At the PBEsol level, Mn substituting for Nb in Nb2V3Al (P63/mmc) (1 in 12) shows a substitution energy of 1.02 eV.